First-principles data

## the second intermediate in the aqueous cleavage of the Si-O bond of Si(OSiH3)(OH)2-OSiH3 (a cluster model of SiO2) by two HF, 3 further explicit waters, etchant at 1 mol/L, its parts already together, associative path; at this point: adduct
ωB97M-V/SMD//B3LYP-D4 results
Si-O Wiberg bond order (bond to the leaving group): 0.41
intrinsic atomic orbital charge on the central Si: 1.93 e
intrinsic atomic orbital charge on the leaving O: -0.86 e
Si-F Wiberg bond order (new bond): 0.52

## gaseous ICl⁺, doublet, cation of: iodine monochloride
ωB97X-D3(BJ) results
zero-point energy: 0.030 eV
harmonic wavenumber: 478 cm-1

## amorphous mixed oxide of indium, gallium and zinc in the atomic proportions 4:2:3, O atom (bonded to 2 In and 1 Ga; 3.68 Å from the defect) at an O vacancy holding one H (charge -1; as H on metal; the missing O was bonded to 1 In, 1 Ga and 2 Zn; nearest metals Ga at 1.7 Å, Zn at 2.1 Å, In at 2.5 Å, Zn at 2.9 Å and Zn at 3.5 Å)
r2SCAN results
remark: not checked against measurements; a learned potential made the glass; it may ionize in a larger cell; metals trap two of the electrons, and in HSE06 such forms are almost never as stable as charge +1; without the cell's charged background, about 0.2 eV higher per unit of positive charge; with the core hole its sign may differ
initial-state O 1s binding-energy shift (relative to its element's mean in the defect-free film): -0.36 eV
initial-state O 1s binding-energy shift (relative to the same atom without the defect): -0.16 eV

## α-cristobalite SiO$_{2}$ (101) with silanol number α$_{OH}$ = 4.9 nm⁻² (single silanols), C atom (in a molecule with no bond to the surface; bonded to 3 H and N; one of 3 alike) of intact adsorbed NMe3, adsorbate coverage of 0.61 per nm²
r²SCAN ΔSCF on r²SCAN+rVV10 geometries results
remark: not checked against measurements
core-level C 1s binding-energy shift (relative to C bonded to 3 H and N in gaseous NMe3): 0.33 eV
initial-state part of the C 1s shift (relative to C bonded to 3 H and N in gaseous NMe3): 1.03 eV
final-state (screening) part of the C 1s shift (relative to C bonded to 3 H and N in gaseous NMe3): -0.70 eV

## amorphous mixed oxide of indium, gallium and zinc in the atomic proportions 1:4:1, Zn atom (neighbours O at 1.92, 1.94, 2.03 and 2.40 Å; nearest metal Ga at 2.94 Å; 2.0 Å from the defect) at an O vacancy (charge +1; the missing O was bonded to 1 In, 2 Ga and 1 Zn; nearest metals Ga at 1.7 Å, Zn at 2.0 Å, Ga at 2.3 Å, In at 2.4 Å and Ga at 3.5 Å)
LAK on r²SCAN geometries results
remark: a learned potential made the glass; this form is never the stable one in HSE06
net s spin on the atom (in its PAW sphere): 0.015 electrons
net p spin on the atom (in its PAW sphere): 0.031 electrons
net d spin on the atom (in its PAW sphere): 0.017 electrons

## gas-phase dissociative ionization e⁻ + Si(NMe2) → Si⁺ + NMe2 + 2 e⁻
CCSD(T)//ωB97X-D3(BJ) results
remark: not checked against measurements
thermochemical threshold energy at 0 K: 12.06 eV

## amorphous Ga-Zn oxide (Ga:Zn = 5:1), Ga atom (neighbours O at 1.86, 1.91 and 1.91 Å; H at 1.95 Å; nearest metal Ga at 2.96 Å; 1.69 Å from the defect) with the most spin in its sphere at an O vacancy holding one H (charge 0; as H on metal; the missing O was bonded to 3 Ga; nearest metals Ga at 1.7 Å, Ga at 2.2 Å, Ga at 2.3 Å, Zn at 3.2 Å and Ga at 3.5 Å)
HSE06 on r²SCAN geometries results
remark: not checked against measurements; a learned potential made the glass; this method's Ga and In couplings were 30 to 70% too small in two measured radicals; the isotropic part lacks core polarization; this form is never the stable one in HSE06
isotropic ⁶⁹Ga hyperfine coupling: 2810 MHz
principal ⁶⁹Ga hyperfine value (smallest in size): 2747 MHz
principal ⁶⁹Ga hyperfine value (middle in size): 2749 MHz
principal ⁶⁹Ga hyperfine value (largest in size): 2932 MHz

## reaction Rh(acac)(CO)2(g) + 3/2 Al(CH3)3(g) → Rh(s) + 3/2 Al(acac)(CH3)2(g) + 1/8 Hacac(g) + 3/8 CO2(g), Hacac: acetylacetone (enol), acac: acetylacetonate
RPBE//rev-vdW-DF2 results
remark: this method missed its lab check, putting depositions too far uphill
electronic reaction energy: -3.35 eV
reaction free energy with each gas at 1 bar (200 °C): -2.43 eV
reaction free energy with each gas at 1 bar (300 °C): -2.27 eV
reaction free energy with each gas at 1 bar (400 °C): -2.11 eV

## beta-IrSn$_{4}$, r2SCAN-optimized geometry
PBEsol results
product ρλ of resistivity and mean free path (constant mean free path, along a): 21.1 ×10⁻¹⁶ Ω m²
product ρλ of resistivity and mean free path (constant mean free path, along c): 26.3 ×10⁻¹⁶ Ω m²
product ρλ of resistivity and mean free path (constant mean free path, from the conductivity's mean over directions): 22.6 ×10⁻¹⁶ Ω m²

## aqueous Si–N hydrolysis assisted by H$_{3}$PO$_{4}$ at the Si(OH)-NH corner site of a Si$_{4}$(NH)$_{6}$ cage cluster model of silicon nitride with the remaining corners capped by H, 3 additional explicit water molecules, 1 M etchant, associative mechanism
LC-ωPBE-D3(BJ)/SMD//B3LYP-D4 results
remark: this method missed its lab check; the change with temperature is unreliable; ωB97M-V's Si-N barriers are far below those from measured etch rates
log10 of the Eyring rate per bond in s⁻¹ (80 °C, 1 mol/L of etchant): 5.0
log10 of the Eyring rate per bond in s⁻¹ (160 °C, 1 mol/L of etchant): 6.4

## Ru(0001)–amorphous SiO$_{2}$–Ru(0001) junction with O added at an areal density of 1.1 nm⁻², O atom (bonded to 2 Si at 1.64 to 1.65 Å with an angle of 129°; 3.2 Å into the amorphous SiO2 from the electrode's outer plane) in a stack
r²SCAN ΔSCF results
remark: atoms' shifts narrowly missed their lab check; one small model of the interface; the shift's zero is unsure by a few tenths of an eV
core-level O 1s binding-energy shift (relative to the mean line 3 to 5.5 Å from the metal in the amorphous SiO2): -0.63 eV

## the gas-phase dissociative electron attachment e⁻ + BH(NH2) → BH⁻ + NH2
PBE0-D3(BJ)//ωB97X-D3(BJ) results
remark: not checked against measurements
thermochemical threshold energy at 0 K: 4.95 eV